1. CrO3SbSr3 (#176), double counting: following, kelvin: 600: PBEsol+DMFT at 600 K magnetic ions' share of the states at the poorer edge of the gap by DMFT, taken as 0 if there is no gap or a wide band sets it 0.0 %
2. PbS4Sr3 (#221): DFT (PBE) formation energy -1.77 eV per atom
3. AsMn4RbSe3 (#38): r2SCAN+rVV10 calculated least direct gap 1.32 eV
4. Ba2MoO6Ti (#225): r2SCAN meta-GGA density 6.56 g/cm³, energy above competing phases 5 meV/atom, cohesive energy 6.16 eV/atom, states at Fermi level 0.25 per eV per atom